Compound & Symmetry & System & Theory & Result & experimental value \\
\hline
CaLa$_2$Te$_3$ & P$\bar{3}$m1 & - & DFT-r2SCAN & phonon-limited basal-plane resistivity at 300 K 43.88 μΩ cm; phonon-limited resistivity along the c axis at 300 K 210.0 μΩ cm; EPC constant λ 0.358; electron mean free path λ (300 K) 5.165 nm & - \\
TaNi$_6$Sn & P4/mmm & - & DFT-r2SCAN & phonon-limited basal-plane resistivity at 300 K 34.84 μΩ cm; phonon-limited resistivity along the c axis at 300 K 46.62 μΩ cm; EPC constant λ 0.215; electron mean free path λ (300 K) 7.180 nm & - \\
YZrB$_4$ & P6/mmm & periodic 1/1 multilayer & DFT-PBEsol & phonon-limited basal-plane resistivity at 300 K 7.551 μΩ cm; EPC constant λ 0.259; electron mean free path λ (300 K) 16.33 nm & - \\
CaPdAs & P-6m2 & - & DFT-PBEsol & phonon-limited basal-plane resistivity at 300 K 15.80 μΩ cm; phonon-limited resistivity along the c axis at 300 K 62.79 μΩ cm; EPC constant λ 0.523; electron mean free path λ (300 K) 6.590 nm & - \\
WRuAl & P3$_1$12 & with the lattice vectors of WCuAl & DFT-PBEsol & phonon-limited basal-plane resistivity at 300 K 118.7 μΩ cm; phonon-limited resistivity along the c axis at 300 K 94.25 μΩ cm; EPC constant λ 0.883; electron mean free path λ (300 K) 1.524 nm & - \\
W$_3$Mo & P4/nmm & with the lattice vectors of Ta$_3$Mo & DFT-r2SCAN & phonon-limited basal-plane resistivity at 300 K 8.358 μΩ cm; phonon-limited resistivity along the c axis at 300 K 9.704 μΩ cm; EPC constant λ 0.325; electron mean free path λ (300 K) 12.85 nm & - \\
ZrVW & P4/nmm & with the lattice vectors of TiVW & DFT-r2SCAN & phonon-limited basal-plane resistivity at 300 K 29.34 μΩ cm; phonon-limited resistivity along the c axis at 300 K 60.30 μΩ cm; EPC constant λ 1.179; electron mean free path λ (300 K) 2.369 nm & - \\
D022 TiAl3 & I4/mmm & - & DFT-PBEsol & phonon-limited basal-plane resistivity at 300 K 9.634 μΩ cm; phonon-limited resistivity along the c axis at 300 K 10.42 μΩ cm; EPC constant λ 0.161; electron mean free path λ (300 K) 15.42 nm & TiAl3 (I4/mmm): resistivity 20 μΩ cm (film, approximate value) \\
Mo$_4$Ag & I4/m & - & DFT-r2SCAN & phonon-limited basal-plane resistivity at 300 K 55.85 μΩ cm; phonon-limited resistivity along the c axis at 300 K 42.05 μΩ cm; EPC constant λ 1.060; electron mean free path λ (300 K) 2.492 nm & - \\
Au$_2$ZrAl & P4/mmm & - & DFT-PBEsol & phonon-limited basal-plane resistivity at 300 K 15.73 μΩ cm; phonon-limited resistivity along the c axis at 300 K 27.56 μΩ cm; EPC constant λ 0.603; electron mean free path λ (300 K) 5.667 nm & - \\
ZrPtPdZn & I$\bar{4}$m2 & - & DFT-r2SCAN & phonon-limited basal-plane resistivity at 300 K 33.52 μΩ cm; phonon-limited resistivity along the c axis at 300 K 119.3 μΩ cm; EPC constant λ 0.226; electron mean free path λ (300 K) 10.96 nm & - \\
Sc$_2$SeS & P6$_3$/mmc & - & DFT-r2SCAN & phonon-limited basal-plane resistivity at 300 K 33.76 μΩ cm; phonon-limited resistivity along the c axis at 300 K 97.26 μΩ cm; EPC constant λ 0.215; electron mean free path λ (300 K) 7.748 nm & - \\
CaRhP & I4$_1$md & - & DFT-r2SCAN & phonon-limited basal-plane resistivity at 300 K 63.02 μΩ cm; phonon-limited resistivity along the c axis at 300 K 76.83 μΩ cm; EPC constant λ 0.708; electron mean free path λ (300 K) 4.068 nm & - \\
Zr$_2$Cu$_2$GeSiSb$_2$ & P$\bar{4}$m2 & with the lattice vectors of Zr$_2$Cu$_2$GeSiAs$_2$ & DFT-PBEsol & phonon-limited basal-plane resistivity at 300 K 16.88 μΩ cm; phonon-limited resistivity along the c axis at 300 K 46.87 μΩ cm; EPC constant λ 0.201; electron mean free path λ (300 K) 14.71 nm & - \\
ScAuGaAl4 & P4/mmm & - & DFT-r2SCAN & phonon-limited basal-plane resistivity at 300 K 20.65 μΩ cm; phonon-limited resistivity along the c axis at 300 K 35.61 μΩ cm; EPC constant λ 0.565; electron mean free path λ (300 K) 7.298 nm & - \\
Ti2MoB2 & P4/mbm & - & DFT-r2SCAN & phonon-limited basal-plane resistivity at 300 K 19.97 μΩ cm; phonon-limited resistivity along the c axis at 300 K 7.980 μΩ cm; EPC constant λ 0.365; electron mean free path λ (300 K) 8.103 nm & - \\
Ba$_2$Zn$_3$Si & P$\bar{6}$m2 & - & DFT-r2SCAN & phonon-limited basal-plane resistivity at 300 K 29.93 μΩ cm; phonon-limited resistivity along the c axis at 300 K 130.1 μΩ cm; EPC constant λ 0.423; electron mean free path λ (300 K) 5.880 nm & - \\
SrMg$_2$Zn$_2$ & I4/mmm & - & DFT-r2SCAN & phonon-limited basal-plane resistivity at 300 K 10.45 μΩ cm; phonon-limited resistivity along the c axis at 300 K 9.605 μΩ cm; EPC constant λ 0.374; electron mean free path λ (300 K) 10.22 nm & - \\
Y2AsTe & R3m & on the lattice of Sc2AsTe & DFT-r2SCAN & phonon-limited basal-plane resistivity at 300 K 21.39 μΩ cm; phonon-limited resistivity along the c axis at 300 K 132.9 μΩ cm; EPC constant λ 0.257; electron mean free path λ (300 K) 7.286 nm & - \\
Sr$_2$CaLaIr & P4/mmm & - & DFT-r2SCAN & phonon-limited basal-plane resistivity at 300 K 27.27 μΩ cm; phonon-limited resistivity along the c axis at 300 K 33.37 μΩ cm; EPC constant λ 0.175; electron mean free path λ (300 K) 10.40 nm & - \\
TiMoRu$_3$Ni$_3$ & P4mm & - & DFT-r2SCAN & phonon-limited basal-plane resistivity at 300 K 22.69 μΩ cm; phonon-limited resistivity along the c axis at 300 K 28.24 μΩ cm; electron mean free path λ (300 K) 5.178 nm & - \\
RuIr$_3$ & I4/mmm & - & DFT-PBEsol & phonon-limited basal-plane resistivity at 300 K 5.287 μΩ cm; phonon-limited resistivity along the c axis at 300 K 5.479 μΩ cm; EPC constant λ 0.434; electron mean free path λ (300 K) 7.965 nm & - \\
Pd$_5$In & P$\bar{6}$m2 & with the lattice vectors of Ag$_5$In & DFT-PBEsol & phonon-limited basal-plane resistivity at 300 K 36.93 μΩ cm; phonon-limited resistivity along the c axis at 300 K 62.51 μΩ cm; EPC constant λ 0.601; electron mean free path λ (300 K) 3.727 nm & - \\
SrMg$_6$Y & P4/mmm & - & DFT-r2SCAN & phonon-limited basal-plane resistivity at 300 K 22.00 μΩ cm; phonon-limited resistivity along the c axis at 300 K 17.18 μΩ cm; EPC constant λ 0.380; electron mean free path λ (300 K) 6.898 nm & - \\
BaSrPtSi & R3m & with the lattice vectors of BaSrPtGe & DFT-r2SCAN & phonon-limited basal-plane resistivity at 300 K 45.62 μΩ cm; phonon-limited resistivity along the c axis at 300 K 1258 μΩ cm; EPC constant λ 0.301; electron mean free path λ (300 K) 7.244 nm & - \\
HfZrAu2 & P4mm & - & DFT-r2SCAN & phonon-limited basal-plane resistivity at 300 K 14.52 μΩ cm; phonon-limited resistivity along the c axis at 300 K 24.99 μΩ cm; EPC constant λ 0.266; electron mean free path λ (300 K) 8.881 nm & - \\
La2Rh3Ge & R-3m & on the lattice of Y2Rh3Ge & DFT-PBEsol & phonon-limited basal-plane resistivity at 300 K 32.35 μΩ cm; phonon-limited resistivity along the c axis at 300 K 16.58 μΩ cm; EPC constant λ 0.429; electron mean free path λ (300 K) 5.795 nm & - \\
Ta$_4$TiVN$_6$ & P$\bar{6}$ & - & DFT-r2SCAN & phonon-limited basal-plane resistivity at 300 K 25.98 μΩ cm; phonon-limited resistivity along the c axis at 300 K 21.57 μΩ cm; EPC constant λ 0.275; electron mean free path λ (300 K) 12.47 nm & - \\
Pt (platinum) & - & ε = +3% along [111], all other strain components zero & DFT-PBEsol & phonon-limited basal-plane resistivity at 300 K 8.983 μΩ cm; phonon-limited resistivity along the c axis at 300 K 10.40 μΩ cm; EPC constant λ 0.613; electron mean free path λ (300 K) 5.164 nm & unstrained Pt (Fm-3m): resistivity 10.6 μΩ cm (bulk), electron–phonon coupling constant 0.6 (empirical, from tunnelling, Tc and specific heat); unstrained Pt (fcc, Fm-3m): resistivity 9.83 μΩ cm (293 K) \\
HfZrCu & P4/nmm & - & DFT-r2SCAN & phonon-limited basal-plane resistivity at 300 K 28.62 μΩ cm; phonon-limited resistivity along the c axis at 300 K 46.00 μΩ cm; EPC constant λ 0.348; electron mean free path λ (300 K) 6.563 nm & - \\
Ti4AlC2As & P-6m2 & - & DFT-PBEsol & phonon-limited basal-plane resistivity at 300 K 29.50 μΩ cm; phonon-limited resistivity along the c axis at 300 K 60.49 μΩ cm; EPC constant λ 0.583; electron mean free path λ (300 K) 4.744 nm & - \\
CoSn$_2$ (cobalt distannide) & I4/mcm & - & DFT-r2SCAN & phonon-limited basal-plane resistivity at 300 K 10.42 μΩ cm; phonon-limited resistivity along the c axis at 300 K 21.47 μΩ cm; EPC constant λ 0.237; electron mean free path λ (300 K) 12.37 nm & - \\